Formula & System & Functional & Result \\
\hline
BF(CH3)2 + HF → BF2CH3 + CH4 protolysis transition state in the gas phase & S = 0 pathway & ωB97X-D3(BJ) & distance between the B and C atoms of the bond being broken 1.75 Å; B-C Mayer bond order (breaking bond) 0.80; distance between the H and F atoms of the bond being broken 1.15 Å; H-F Mayer bond order (breaking bond) 0.46; bond-forming B···F distance 1.67 Å; Mayer bond index for the forming B-F bond 0.55 \\
the product complex of the gas-phase ligand exchange Ru(CH2CHCH2)2(cod) + BH3 → RuH(CH2CHCH2)(cod) + BH2CH2CHCH2 & singlet; cod: 1,5-cyclooctadiene & ωB97X-D3(BJ) & B-C bond distance (bond that forms during the reaction) 1.60 Å; Mayer bond order (MBO) of the B–C bond created during the reaction 1.04 \\
B(CH3)3 + CH3OH → B(CH3)2(OCH3) + CH4 protolysis transition state in the gas phase & S = 0 pathway & ωB97X-D3(BJ) & distance between the B and C atoms of the bond being broken 1.82 Å; B-C Mayer bond order (breaking bond) 0.73; distance between the H and O atoms of the bond being broken 1.23 Å; H-O Mayer bond order (breaking bond) 0.43; bond-forming B···O distance 1.61 Å; Mayer bond index for the forming B-O bond 0.68 \\